When PbRuO3 in Pm-3m (at 10 GPa) is calculated with HSE, the net magnetization is 0.40 μB per atom.
When TiNiIn in Amm2, No. 38 (using the TiNiAl cell parameters) is calculated with LDA, the net magnetization is 0.11 μB per atom.
We ran GGA-PBEsol on EuZnSn in Immm, No. 71 and found that its net magnetization is 2.35 μB per atom.
When ZnCr2O4 in I41/amd (+2.25% biaxial strain in the (001) plane) is calculated with HSE, the net magnetization is 0.00 μB per atom.
When LiBiCr4O8 in I-4m2, No. 119 is calculated with GGA-PBEsol, the net magnetization is 0.00 μB per atom.
We ran HSEsol on KMgNiO6I in P312, No. 149 (biaxial ε_∥ = +3.6%, (0001) plane) and found that its net magnetization is 0.20 μB per atom.
As measured, unstrained Co (P63/mmc) has a saturation moment per atom of 1.72 μB (extrapolated to 0 K). We ran r²SCAN on hcp cobalt (uniaxial strain ε = +2% along [0001]) and found that its net magnetization is 1.78 μB per atom.
When TaMnRuAl in F-43m, No. 216 is calculated with RPBE, the net magnetization is 0.24 μB per atom.
We ran GGA-PBE on GdV2Ge2 in I4/mmm, No. 139 (using the GdMn2Ge2 cell parameters) and found that its net magnetization is 1.38 μB per atom.
Measurements on SrRuO3 (orthorhombic perovskite, Pnma) find a saturation moment per atom of 0.28 μB. When cubic SrRuO3 in Pm-3m is calculated with TPSS (remark: not the ground state), the net magnetization is 0.42 μB per atom.
We ran RPBE on Sr2RuNbO6 in C2/m, No. 12 (biaxial ε_∥ = +1.6%, (001) plane) and found that its net magnetization is 0.10 μB per atom.
When MnZnTe2 in R3m, No. 160 is calculated with LDA (remark: not the ground state), the net magnetization is 1.24 μB per atom.
We ran WC on NaVO2 in C2/m, No. 12 and found that its net magnetization is 0.00 μB per atom.
As measured, LaFeO3 (orthorhombic perovskite, Pnma) at ambient pressure has a saturation moment per atom of 0.0088 μB (single crystal, in a saturating field, weak ferromagnetic moment of canted antiferromagnet). We ran r²SCAN on lanthanum ferrite (LaFeO3) in Pm-3m, No. 221 (under 20 GPa) and found that its net magnetization is 0.63 μB per atom.
In experiments on Ni (Fm-3m), the saturation moment per atom is 0.62 μB (ground state). We ran RPBE on hcp nickel in P63/mmc, No. 194 and found that its net magnetization is 0.60 μB per atom.
When Fe4CdB4Pb in Cmmm is calculated with GGA-PBEsol, the net magnetization is 0.43 μB per atom.
We ran r²SCAN on Fe2PtPd in I4/mmm, No. 139 and found that its net magnetization is 1.80 μB per atom.
We ran GGA-PBE on VOsC2 in Pnma, No. 62 and found that its net magnetization is 0.00 μB per atom.
We ran GGA-PBE on Ru4Co3 in R-3m, No. 166 and found that its net magnetization is 0.38 μB per atom.
We ran MS2 on FePt2 in P-3m1 and found that its net magnetization is 1.25 μB per atom.
When WMn in P4/mmm is calculated with GGA-PBE, the net magnetization is 0.00 μB per atom.
When ilmenite-type manganese metastannate in R-3, No. 148 (biaxial ε_∥ = -3%, (0001) plane) is calculated with mBJ, the net magnetization is 0.00 μB per atom.
We ran GGA-PBE on IrCo2Ni in P3m1, No. 156 (uniaxial strain ε = -0.5% along [1-100]) and found that its net magnetization is 1.07 μB per atom.
When VW2MoS8 in P3m1, No. 156 is calculated with TPSS, the net magnetization is 0.07 μB per atom.